First-principles data

MnCo2Sn3 [Cmmm] / r²SCAN / Mn 3d PDOS at EF (states/eV/Mn atom) 0.26 / Co 3d PDOS at EF (states/eV/Co atom) 0.50 / Sn 5s PDOS at EF (states/eV/Sn atom) 0.022 / Sn 5p PDOS at EF (states/eV/Sn atom) 0.17
Ba2Sr2Pt [P4/mmm] / r²SCAN / Ba 5d PDOS at EF (states/eV/Ba atom) 0.70 / Sr 4d PDOS at EF (states/eV/Sr atom) 0.68 / Pt 5d PDOS at EF (states/eV/Pt atom) 0.053
MgRhCu2 [P4/mmm] / r²SCAN / Rh 4d PDOS at EF (states/eV/Rh atom) 1.09 / Cu 3d PDOS at EF (states/eV/Cu atom) 0.19
PdCu7Zn4 [P-1] / r²SCAN / Pd 4d PDOS at EF (states/eV/Pd atom) 0.21 / Cu 3d PDOS at EF (states/eV/Cu atom) 0.088 / Zn 3d PDOS at EF (states/eV/Zn atom) 0.007